Computed values

DFT-LDA run on IrRh7 (space group Fm-3m), Ni_Ir defect, 1 out of 4 finished: density of states within about 0.4 eV of the Fermi level = 1.307 states/eV per atom
MACE-MPA-0 (machine-learned potential) run on FeCo5Ni2(100) slab (space group I4/mmm), 3.5 Å thick film finished: surface energy = 2.3 J/m2
r²SCAN run on ZnAl3 (space group C2/m), (010) surface, 5.6 Å film finished: density of states within about 0.2 eV of the Fermi level = 0.431 states/eV per atom
TPSS run on ordered Sn0.75Ge0.25O2 (space group C222), neutral V_Sn defect (site 1 of 2), 36-atom supercell, referenced to the pure elements (remark: doubtful: it includes the strain energy of another functional's geometry) finished: formation energy = 11.5 eV
GGA-PBEsol run on Sc4IrCoNi2(11-20) slab (space group R-3m), 11.1 Å thick film finished: work function = 3.9 eV
HSE run on Ag2CdSiSSe3 (space group Cm) finished: calculated smallest direct gap = 1.589 eV
HSE run on Pd3Au2In2Sn(11-20) slab (space group R3m), 4.4 Å thick film finished: calculated band gap = 0.0 eV
DFT-LDA run on Nb4Te7S (space group P3m1) (remark: doubtful: the cells may differ in a second way, such as a distortion that only some of them made, so their differences needn't come from the stated change) finished: density of states within about 0.4 eV of the Fermi level = 0.743 states/eV per atom
GGA-PBEsol run on ZrPd2Ag(110) slab (space group P4/mmm), 9.7 Å thick film finished: surface energy = 1.4 J/m2
r²SCAN run on Pd7SnP2Te2 (space group I4/mmm), Sb_Te defect, 1 out of 4 (remark: doubtful: the average over energy may be far from the value at the Fermi level itself, and can even change the other way) finished: density of states within about 0.4 eV of the Fermi level = 0.378 states/eV per atom
PET-MAD-S 1.6+D3(BJ) (machine-learned potential) run on BaSe3 (space group P2_12_12), Br_Se defect (site 2 of 3), 1 out of 24 finished: substitution energy = -0.9 eV
HSE run on PdAgSn4(101) slab (space group P4/mmm), 3.8 Å thick film (remark: doubtful) finished: density of states within about 0.2 eV of the Fermi level = 0.395 states/eV per atom